rhombohedral strontium gold phosphide Sr2AuP (space group No. 166) / rMS-RPBEl / average electron effective mass 0.29 m_0
orthorhombic CuInSTe (space group No. 24) / r²SCAN (remark: doubtful: the gap is so narrow that the bands may be inverted) / average electron effective mass 0.05 m_0
Cd5HgTe6 (space group P31m) / r²SCAN / average electron effective mass 0.08 m_0
Cu2ZnBr4 (space group I-42m) / GFN1-xTB (tight binding) / average electron effective mass 0.75 m_0
tetragonal Al4NAs2Sb (space group No. 82) / HSEsol+SOC / average electron effective mass 0.17 m_0
monoclinic rubidium tin hydride RbSnH (space group No. 11) / r²SCAN / average electron effective mass 0.17 m_0
rhombohedral SrBaNBr (space group No. 166) / r2SCAN+D3(BJ) / average electron effective mass 0.57 m_0
rhombohedral sodium thallium iodide NaTlI2 (space group No. 160) / TASK / average electron effective mass 0.76 m_0
cubic nickel tin oxide Ni2SnO4 (space group No. 227) / HSE06 (remark: not the ground state) / average electron effective mass 0.31 m_0
trigonal HgZn3S3Se (space group No. 156) / GLLB-SC / average electron effective mass 0.15 m_0
CsCaSbBr6 (space group P312) / r²SCAN / average electron effective mass 1.25 m_0
cubic copper silver bromide Cu3AgBr4 (space group No. 215) / r2SCAN+D3(BJ) / average electron effective mass 0.19 m_0
cubic BaCaScNbO6 (space group No. 216) / r²SCAN / average electron effective mass 0.64 m_0
trigonal thallium magnesium aluminum chloride TlMgAlCl6 (space group No. 149) / PBEsol / average electron effective mass 1.04 m_0
Ra2TlTaO6 (space group Fm-3m) / AM05 / average electron effective mass 0.34 m_0
monoclinic BaIn2Te3Se (space group No. 5) / r2SCAN+SOC / average electron effective mass 0.30 m_0
ScInN2 (space group P4/nmm) / rSCAN / average electron effective mass 0.35 m_0
trigonal potassium scandium cadmium fluoride KScCdF6 (space group No. 149) / r2SCAN+SOC / average electron effective mass 0.71 m_0
monoclinic AcAg2BSe2S2 (space group No. 5) / r²SCAN / average electron effective mass 0.52 m_0
Cs2SrSe2O8 (space group R-3m) / PBEsol / average electron effective mass 0.50 m_0
tetragonal MgY2GeN4 (space group No. 121) / LDA / average electron effective mass 0.27 m_0
trigonal SrMg2AsP (space group No. 156), 1 + 1 superlattice / SOGGA / average electron effective mass 0.36 m_0
InAlBP3 (space group Cm) / PBEsol / average electron effective mass 0.34 m_0
Li2GeSSe2 (space group Imm2) / r²SCAN / average electron effective mass 0.40 m_0
orthorhombic hafnium niobium iridium oxide Hf2NbIrO8 (space group No. 35) / r²SCAN (remark: doubtful) / average electron effective mass 0.72 m_0
tetragonal B5N2P2As (space group No. 119) / r²SCAN / average electron effective mass 0.29 m_0
trigonal cadmium mercury zinc selenide CdHgZn2Se4 (space group No. 156) / TM / average electron effective mass 0.06 m_0
MgBe3O4 (space group Cm) / LDA / average electron effective mass 0.51 m_0
Ga2BNP2 (space group Cm) / optPBE-vdW / average electron effective mass 0.36 m_0
tetragonal BeMgSnSiP4 (space group No. 82) / PBEsol+D3(BJ) / average electron effective mass 0.31 m_0
triclinic AlGa3PAs2Sb (space group No. 1) / r²SCAN (remark: doubtful) / average electron effective mass 0.16 m_0
rhombohedral potassium silver indium chloride KAg2InCl6 (space group No. 148) / MGGAC / average electron effective mass 0.66 m_0